First-principles data

When an oxygen-on-carbon substitution in Si5C [P-6m2, no. 187] (25% O substitution) is calculated with PBEsol, the electronic density of states near the Fermi level (within about 0.4 eV) is 0.145 states/eV per atom.

When BiPd2O4 [P-1, no. 2] is calculated with TM, the electronic density of states near the Fermi level (within about 0.4 eV) is 0.224 states/eV per atom.

When a neutral Rh vacancy in Ru3RhAl4 [I4/mmm] (40-atom cell) is calculated with r2SCAN+SOC, the electronic density of states near the Fermi level (within about 0.4 eV) is 0.559 states/eV per atom.

We ran optB86b-vdW on a neutral scandium self-interstitial in Cu2RuSc8 [P-1, no. 2] (33-atom host supercell) and found that its electronic density of states near the Fermi level (within about 0.4 eV) is 0.942 states/eV per atom.